crystal & symmetry & method & incompressibility [GPa] \\
\hline
V-Cr-Ga compound V$_{5}$CrGa$_{2}$ & P-4m2, No. 115 & DFT-r2SCAN & 128 \\
Ca-Ag-Al compound CaAg$_{2}$Al$_{3}$ & P6/mmm, No. 191 & DFT-r2SCAN & 81 \\
La2CoNi3Sb4 & P-4m2 & DFT-r2SCAN & 101 \\
Sc-Mg-Zn compound Sc$_{3}$MgZn$_{4}$ & I4/mmm, No. 139 & DFT-r2SCAN & 77 \\
La2Ir3Pd2B4 & Fmmm & DFT-r2SCAN & 190 \\
Ba2NiRhBi4 & Amm2 & r²SCAN+rVV10 & 57 \\
copper ruthenium fluoride (CuRuF$_{7}$) & Imma, No. 74 & DFT-r2SCAN & 19 \\
Ag$_{3}$SF$_{2}$ & Immm, No. 71 & DFT-r2SCAN & 76 \\
sodium strontium bismuth oxide (NaSr$_{3}$BiO$_{6}$) & R-3c, No. 167 & DFT-r2SCAN & 87 \\
holmium iridium silicide (HoIr$_{2}$Si$_{2}$) & I4/mmm, No. 139 & DFT-r2SCAN & 193 \\
potassium manganese chloride (KMnCl$_{3}$) & Pm-3m, No. 221 & r²SCAN+U & 36 \\
AlZr$_{4}$N$_{2}$S & P-6m2, No. 187 & DFT-r2SCAN & 162 \\